Calculated properties

According to HSE, LaNi2Ga2 (I4/mmm, tetragonal) has a formation energy per atom of -0.6 eV/atom. At the BEEF-vdW level, FrKI2 (R-3m, rhombohedral) shows a formation energy per atom of -1.7 eV/atom. According to MACE-MPA-0+D3(BJ) (machine-learned potential), TlAlPAs (R3m, rhombohedral) has a formation energy per atom of -0.1 eV/atom. According to r²SCAN, BaGe2Sn3 (P6/mmm, hexagonal) has a formation energy per atom of -0.1 eV/atom. According to BEEF-vdW, Ag2ThBr6 (P-31m, trigonal) has a formation energy per atom of -1.3 eV/atom. At the r2SCAN+rVV10 level, AuAg2In (I4/mmm, tetragonal) shows a formation energy per atom of -0.1 eV/atom. At the GGA-PBEsol level, BaSr2Hf3O9 (P4/mmm, tetragonal) shows a formation energy per atom of -3.4 eV/atom. At the LDA level, CTiV (P3m1) (1 + 1 superlattice) (remark: doubtful: it includes the strain energy of another functional's geometry) shows a formation energy per atom of -0.6 eV/atom. According to BEEF-vdW, Sc2RuCo (P4/mmm, tetragonal) has a formation energy per atom of -0.5 eV/atom. According to SCAN+rVV10, wurtzite mercury(II) telluride (P63mc, hexagonal) has a formation energy per atom of -0.1 eV/atom. In experiments on HgTe (F-43m), the formation enthalpy is -7.6 kcal/mol (298 K). According to HSE, ZrNb4 (C2/m) has a formation energy per atom of 0.1 eV/atom. At the HSE level, HfNb2N (P4/nmm, tetragonal) shows a formation energy per atom of -0.9 eV/atom.